First-principles data

Q: What does HSE06 on r²SCAN+rVV10 geometries give for antipolar o-HfO2 (Pbca) with 12.5% Tb cation substitution compensated by 3.12% vacancies on the O sublattice (no applied stress, one SQS realization with cell contents Hf28Tb4O62) (remark: not checked against measurements)?
A: The energy relative to the polar Pca21 phase is -0.7 meV per formula unit.

Task: estimate the HSE06 result for the gallium–lithium complex (Ga_Al–Li_Al) in 2H-AlN (charge +1, spin 3/2, about Cs symmetry, nucleus: N with 2 Al at 1.89 Å, 1 Ga at 1.96 Å and 1 Li at 2.08 Å, 3.48 Å from the atom with the most spin).
Answer: isotropic ¹⁴N hyperfine coupling a 6.71 MHz, axial ¹⁴N hyperfine coupling b (A∥ = a + 2b) 11.0 MHz, quadrupole coupling eQVzz/h of ¹⁴N 4.99 MHz, field-gradient asymmetry η 0.22, net spin on the atom (in its Voronoi cell) 0.705 electrons and net s spin on the atom (in its PAW sphere) 0.016 electrons

Q: What does PBEsol on rescaled r²SCAN geometries give for interstitial oxygen paired with off-centre substitutional sulfur on the aluminum site in Al (Fm-3m) (supercell of 108 sites, d(O–S) = 4.99 Å, no host neighbors in common, CN(O–Al) = 4, CN(S–Al) = 5) (remark: not checked against measurements; may include binding to the vacancy beside S; may not be converged with the k-mesh)?
A: The binding energy (positive if they attract) is 0.076 eV.

Task: estimate the transition-state theory with Eckart tunneling on PBE0-D3(BJ)//ωB97X-D3(BJ) result for the protonolysis reaction Ta(NH2)2F3(g) + NH3(g) → Ta(NH2)3F2(g) + HF(g) (remark: the same calculation in ωB97M-V missed its lab check on rates).
Answer: log10 of the rate constant in cm³ molecule⁻¹ s⁻¹ (100 °C, high-pressure limit) -22.2, log10 of the rate constant in cm³ molecule⁻¹ s⁻¹ (200 °C, high-pressure limit) -19.9, log10 of the rate constant in cm³ molecule⁻¹ s⁻¹ (300 °C, high-pressure limit) -18.8 and log10 of the rate constant in cm³ molecule⁻¹ s⁻¹ (400 °C, high-pressure limit) -17.9

Task: estimate the r²SCAN+rVV10 result for the reaction Si-O + H2S → Si-SH + H-O of one molecule with one Si-O bond in borophosphosilicate glass (Si28B6P4O75, B:P:Si = 3:2:14) (product of attack on a representative 1.61 Å Si–O bond, attacked Si initially coordinated by 4 O, leaving O by 2 Si at 150° to that bond) (remark: the glass is a bond-switching model).
Answer: distance from the attacked Si to the leaving O 3.38 Å, distance from the attacked Si to the molecule's S 2.10 Å, distance from the molecule's S to the transferred H 2.60 Å and distance from the leaving O to the transferred H 0.97 Å

Q: What does optB88-vdW//rev-vdW-DF2 give for N2H4 adsorbed on Mo(321) already carrying 6.3 I adatoms per square nanometre (supercell area of 1.11 nm²) (remark: the same calculation in rev-vdW-DF2 missed its lab check on clean surfaces)?
A: The adsorption energy (negative if bound) is -1.47 eV and the change in adsorption energy from the clean surface (positive if weaker) is 0.38 eV.

Q: What does DD-r²SCAN give for Y on Al's site next to a vacancy of O in alpha-Al2O3 (R-3c) (net spin 0 μB at charge 0 and 1 μB at charge -1) (remark: such values missed their lab check)?
A: The relaxation energy (charge 0, from the geometry of charge -1) is 1.31 eV, the Huang Rhys factor (charge 0, from the geometry of charge -1) is 23, the effective phonon energy (charge 0, along the 0/-1 configuration coordinate) is 46 meV, the relaxation energy (charge -1, from the geometry of charge 0) is 1.35 eV, the Huang Rhys factor (charge -1, from the geometry of charge 0) is 24 and the effective phonon energy (charge -1, along the 0/-1 configuration coordinate) is 48 meV.

Q: What does r²SCAN with half a core hole give for an O atom (neighbours In at 2.07 Å (which has 5 O), In at 2.13 Å (6 O), In at 2.15 Å (5 O)) in InGaZnO4 (amorphous, low density, 5.24 g/cm³) (quenched sample no. 6, free of defects, convolved with a 1 eV broadening function, energies calibrated on the observed peak of ZnO) (remark: such values missed their lab check; a learned potential made the glass)?
A: The onset of the O K-edge absorption (where the cross-section reaches 0.25 Mb) is 530.94 eV, the centroid of the O K-edge absorption (over 528 to 548 eV) is 538.39 eV, the peak energy of the O K-edge absorption (1st of 4 peaks) is 532.6 eV, the peak energy of the O K-edge absorption (2nd of 4 peaks) is 537.9 eV, the peak energy of the O K-edge absorption (3rd of 4 peaks) is 540.1 eV and the peak energy of the O K-edge absorption (4th of 4 peaks) is 544.8 eV.

Q: What does r²SCAN+rVV10 give for a vacuum-separated ZrO2 (111) slab containing 6 cation planes and constructed from the non-centrosymmetric orthorhombic structure (space group Pca2_1) (polar along c, added OH⁻/H⁺ ion pairs at 1 per 46 Å² cell, anion on the positive face and cation on the negative) (remark: not checked against measurements)?
A: The change from the bulk in the spacing between cation layers 1 and 2 (counted from the polarization's positive face) is 0.3 %, the change from the bulk in the spacing between cation layers 2 and 3 (counted from the polarization's positive face) is -0.3 %, the change from the bulk in the spacing between cation layers 3 and 4 (counted from the polarization's positive face) is -0.1 %, the change from the bulk in the spacing between cation layers 4 and 5 (counted from the polarization's positive face) is 0.1 % and the change from the bulk in the spacing between cation layers 5 and 6 (counted from the polarization's positive face) is -0.4 %.

Task: estimate the HSE06 result for the nitrogen–sodium complex (N_O–Na_Zn) in wurtzite ZnO (P6_3mc) (charge -1, spin 1/2, about C3v symmetry, nucleus: Zn with 4 O at 1.97 to 2.00 Å, 2.89 Å from the atom with the most spin) (remark: the isotropic part lacks core polarization).
Answer: principal ⁶⁷Zn hyperfine value (smallest in size) -4.97 MHz, principal ⁶⁷Zn hyperfine value (middle in size) -6.38 MHz and principal ⁶⁷Zn hyperfine value (largest in size) -6.38 MHz

Q: What does rev-vdW-DF2//r²SCAN+rVV10 give for the etch step CH3F(g) → CH3 (on 1 O) + F (on 3 La), with the surface's La-O formed (CH3F breaking its C-F bond) on hexagonal La2O3(0001) with no adsorbates (cell area 1.20 nm²) (remark: not checked against measurements)?
A: The activation barrier (from the adsorbed state) is 1.84 eV, the transition-state energy (relative to the separated reactants) is 1.48 eV and the reverse barrier is 2.90 eV.

Q: What does HSE06 give for a Si vacancy near the interface of SiO2 on Si0.75Ge0.25(110) strained to Si (8.7 Å into the Si0.75Ge0.25 from interface 1, at a site bonded to 3 Ge + 1 Si) (remark: one site in one model)?
A: The net spin moment (charge state +1) is 1 μB, the shortest distance across the vacancy, Ge-Ge (charge state +1) is 3.17 Å and the largest Hirshfeld spin of one atom, on Si (charge state +1) is 0.42 μB.

Q: What does r2SCAN give for extra O atom at an interstitial site near the amorphous Al2O3/amorphous In3GaZn2O8 interface (7.3 Å inside amorphous In3GaZn2O8 from interface 2, 1×In + 1×O + 1×Zn bonding in charge state +2, 2×In + 2×Zn in charge state -2) (remark: one site in one model; the glass itself may hold the carrier; the same calculation in HSE06 missed its lab check)?
A: The transition level above valence band of amorphous In3GaZn2O8 (0/-2) is 0.75 eV.

Task: estimate the optB86b-vdW on r²SCAN geometries result for Fe migration by the vacancy mechanism in NbB2 (P6/mmm) (on Nb's site, paired with a vacancy of Nb) (remark: not checked against measurements; an upper bound; activation energies built on it missed their lab check).
Answer: migration barrier (within the (001) plane) 4.54 eV, upper bound on the migration barrier (in all three dimensions) 6.33 eV and top of the highest hop in which the guest moves (above the lowest guest-vacancy pair) 1.42 eV

Q: What does LAK on r²SCAN geometries give for a Ga atom (bonded to 4 O at 1.79 to 1.89 Å) in amorphous Ga-Zn oxide (Ga:Zn = 2:1) (defect-free, quenched sample 4) (remark: such values missed their lab check; a learned potential made the glass; the sign means little, as η is near 1)?
A: The quadrupole coupling C_Q of ⁷¹Ga is -15.0 MHz.

Task: estimate the r²SCAN+rVV10 result for Y/Sb co-substituted anatase TiO2 with 1 Y and 1 Sb on the Ti sublattice per 16 f.u. (relaxed to zero stress, lowest-energy configuration sampled, SG C2, axes as in ideal anatase, a ≤ b) (remark: not checked against measurements; includes local shifts around the defects).
Answer: mean polar displacement of Ti along a 0.007 Å, mean polar displacement of Ti along b 0.007 Å and mean polar displacement of Ti along c 0.000 Å

Q: What does RPBE + defect scattering theory give for the carbon–vacancy complex (C_i–V_Sc) in ScSi (Cmcm) (in a hole beside the vacant site) (remark: not checked against measurements; probably only metastable against splitting into two defects)?
A: The residual resistivity in the dilute limit (averaged over directions) is 67.2 μΩ cm per at.%.

Q: What does HSE06 give for N-on-O substitutional defect near the amorphous Al2O3/amorphous InGaZn4O7 heterointerface (4-coordinated site (all Zn) in amorphous InGaZn4O7, 2.2 Å away from interface 1) (remark: one site in one model)?
A: The net spin moment (charge state +2) is 1 μB, the length of the N atom's shortest bond, to O (charge state +2) is 1.328 Å, the intrinsic atomic orbital (IAO) charge of the N atom (charge state +2) is -0.65 e and the largest Hirshfeld spin of one atom, on N (charge state +2) is 0.63 μB.

Task: estimate the r²SCAN ΔSCF on r²SCAN+rVV10 geometries result for a surface Si atom (bonded to 3 N, and to F of the adsorbate; 0.2 Å below the adsorbate-free surface's top heavy atom; Si-N 1.68 to 1.77 Å, Si-adsorbate F 1.57 Å; one of 3 alike) beside reacted octafluorocyclobutane (split into C4F5 (on N and Si) and 3 × F (on Si)) on bare β-Si3N4(0001) (coverage 0.67 per nm²) (remark: its lab check passed, but had no case like this; the surface is metastable, as it has a lower form; other products may be lower).
Answer: core-level Si 2p3/2 binding energy (from the vacuum level of the adsorbate-free surface, calibrated to one measured line) 106.89 eV, core-level Si 2p3/2 binding-energy shift (relative to the substrate's own line) 0.08 eV, initial-state part of the Si 2p3/2 shift (relative to the substrate's own line) 0.38 eV and final-state (screening) part of the Si 2p3/2 shift (relative to the substrate's own line) -0.30 eV

Q: What does harmonic transition-state theory on optB88-vdW//rev-vdW-DF2 give for the reaction Hf(MeCp)2(NH)* → Hf(MeCp)2* + NH* on Hf/N-terminated HfN(100) (remark: the same calculation in rev-vdW-DF2 missed its lab check on barriers; an adsorbate's ring lies on the surface, and has nearly left its metal; the barrier may be far too high, as the path may not begin at the reactant's lowest pose)?
A: The log10 of the forward rate constant in s⁻¹ (200 °C) is -11.0, the log10 of the forward rate constant in s⁻¹ (300 °C) is -6.8 and the log10 of the forward rate constant in s⁻¹ (400 °C) is -3.8.

Task: estimate the r²SCAN+rVV10 + transition-state theory with a kT/h prefactor result for V_O near the interface of orthorhombic HfO2 with its (100) face on amorphous SiO2 (1.9 Å into the amorphous SiO2 from interface 1, total charge 0, reaction: Si-Si + H2 → Si-H + H-Si) (remark: one path at one site in one model; may include a change elsewhere in the stack; not checked against measurements).
Answer: log10 of the zero-point-corrected forward rate per second (at 125 °C) -17.5 and log10 of the zero-point-corrected forward rate per second (at 400 °C) -4.9

Q: What does r²SCAN ΔSCF give for a Ga atom (neighbours O at 1.82, 1.84 and 1.86 Å; H at 1.68 Å; nearest metal Zn at 2.77 Å; 1.68 Å from the defect) at an O vacancy with one H 4.0 Å away (charge -1; as H on metal; the missing O was bonded to 1 Ga and 2 Zn; the metals nearest to the vacant site are Zn at 1.4 Å, Zn at 1.7 Å, Ga at 2.1 Å, Ga at 3.1 Å and Zn at 3.2 Å) in amorphous Ga-Zn-O with Ga:Zn = 1:2 (remark: not checked against measurements; a learned potential made the glass; metals trap two of the electrons, and in HSE06 such forms are almost never as stable as charge +1; without the cell's charged background, about 0.2 eV higher per unit of positive charge)?
A: The core-level Ga 2p binding-energy shift (relative to its element's mean in the defect-free film) is 0.06 eV.

Q: What does LAK on r²SCAN geometries give for an O atom (bonded to 2 In, 1 Ga and 1 Zn; 2.74 Å from the defect) at an O vacancy holding one H (charge +1; as H on metal; the missing O was bonded to 1 In and 2 Ga; nearest metals Ga at 1.7 Å, Ga at 2.2 Å, In at 2.3 Å, In at 3.0 Å and Zn at 3.4 Å) in amorphous In-Ga-Zn oxide (In:Ga:Zn = 2:1:1) (remark: such values missed their lab check; a learned potential made the glass)?
A: The quadrupole coupling C_Q of ¹⁷O is -1.84 MHz.

Task: estimate the DD-PBE0 result for oxygen vacancy (V_O) in amorphous gallium tin zinc oxide with Ga:Sn:Zn = 1:2:4 (remark: a learned potential made the glass; not checked against measurements; in r2SCAN it would probably ionise first at most sites; a larger cell would probably lower r2SCAN's barrier at most sites).
Answer: standard deviation over sites of the lowest single-hop barrier (charge 0, the vacancy moves) 0.97 eV

Task: estimate the HSE06 ΔSCF result for a Zr atom (bonded to 6 O at 2.02 to 2.33 Å; 2.3 Å from the defect's centre; 1.5 Å into the orthorhombic Hf0.5Zr0.5O2 from the interface) at an O vacancy (charge 0; 0.4 Å into the orthorhombic Hf0.5Zr0.5O2 from the interface) in a stack of interface model of orthorhombic Hf0.5Zr0.5O2(100) on a-SiO2 (remark: atoms' shifts narrowly missed their lab check; one small model of the interface; the alloy is an ordered stand-in).
Answer: core-level Zr 3d binding-energy shift (relative to the same atom without the defect) -0.19 eV

Q: What does rev-vdW-DF2 give for an ordered monolayer of the alcohol C12H26O (R-OH → RO* + H*, R = dodecyl, H* on a surface anion) on clean β-Ga2O3(010) (Γ = 1.46 molecules nm⁻², 1/cell) (remark: this kind of calculation missed its lab check; includes a rearrangement of the surface)?
A: The monolayer thickness (from the uncoated surface's top atom to the molecules', not counting H) is 5.7 Å.

Task: estimate the RPBE ΔSCF on r²SCAN+rVV10 geometries result for an F atom (in F5W; bonded to W, and to Ir of the surface; one of 2 alike) of the adsorbed product of the step WF6 → WF5* + F* on clean Ir(111) (adsorption density 0.98 nm⁻²) (remark: not checked against measurements; the product may have lower forms).
Answer: core-level F 1s binding-energy shift (relative to F bonded to W in gaseous WF6, after adding the adsorbate-free surface's work function) -3.89 eV

Q: What does PBE0-D3(BJ)/SMD//B3LYP-D4 give for the reaction Si(OH)3-OGa(OH)2(H2O) + HF + H3O⁺ (aqueous Si–O cleavage, Ga silicate cluster model) (extra explicit H2O: 3, etchant: 1 mol/L, preassociated, mechanism: associative) (remark: this method missed its lab check; includes the metal's uptake of water; the metal may hold too few waters; forms with a further bridge, which can be much lower, were left out)?
A: The Gibbs energy of the reactant complex relative to the separated reactants (25 °C) is -39.0 kJ/mol, the Gibbs energy of the first transition state relative to the separated reactants (Si-F forms, 25 °C) is 10.1 kJ/mol, the Gibbs energy of the first intermediate relative to the separated reactants (adduct, 25 °C) is -0.9 kJ/mol, the Gibbs energy of the second transition state relative to the separated reactants (2 H transfers, 25 °C) is 11.9 kJ/mol, the Gibbs energy of the second intermediate relative to the separated reactants (adduct, 25 °C) is -2.1 kJ/mol and the Gibbs energy of the third transition state relative to the separated reactants (H transfer, 25 °C) is 11.1 kJ/mol.

Q: What does CCSD(T)//ωB97X-D3(BJ) give for the gas-phase dissociative ionization e⁻ + YEt2(NH2) → YEt(NH2) + C2H5⁺ + 2 e⁻ (remark: not checked against measurements)?
A: The thermochemical threshold energy at 0 K is 10.86 eV.

Task: estimate the G0W0@ωB97X-D3(BJ)//ωB97X-D3(BJ) result for gaseous Co(MeCp)(chd) (name: (1,3-cyclohexadiene)(methylcyclopentadienyl)cobalt) (remark: not checked against measurements).
Answer: binding energy of occupied level 1 (counted from the highest, with levels of like energy grouped) 7.1 eV, binding energy of occupied level 2 (counted from the highest, with levels of like energy grouped) 7.3 eV, binding energy of occupied level 3 (counted from the highest, with levels of like energy grouped) 7.7 eV, binding energy of occupied level 4 (counted from the highest, with levels of like energy grouped) 8.2 eV, binding energy of occupied level 5 (counted from the highest, with levels of like energy grouped) 8.3 eV and binding energy of occupied level 6 (counted from the highest, with levels of like energy grouped) 9.0 eV

Task: estimate the DD-PBE0 on HSE06 geometries result for the sulfur–hydrogen complex (S_As–H_i) in zincblende GaAs (F-43m) (charge +1, spin 1/2, about C3v symmetry, nucleus: As with 4 Ga at 2.42 to 2.45 Å, 4.57 Å from the atom with the most spin, mean of 3 alike) (remark: this charge is never the stable one).
Answer: quadrupole coupling eQVzz/h of ⁷⁵As 6.83 MHz and net spin on the atom (in its Voronoi cell) 0.041 electrons

Q: What does RPBE//r²SCAN+rVV10 give for the reaction CH3* → CH2* + H* (decomposition of an adsorbed fragment; the group's H moves to a surface As atom that is bonded to its site, and its C atom bonds to a surface In atom that is two bonds from its site) at two bonded surface atoms (In-CH3 and As-H) on otherwise bare InAs(110) (1.57 nm² supercell) (remark: not checked against measurements)?
A: The reaction energy is 1.89 eV.